the gas-phase dissociative ionization e⁻ + FeCp(NH2) → FeCp + NH2⁺ + 2 e⁻; CCSD(T)//ωB97X-D3(BJ) (remark: not checked against measurements; a ground state's spin is unsure); thermochemical onset at 0 K: 14.81 eV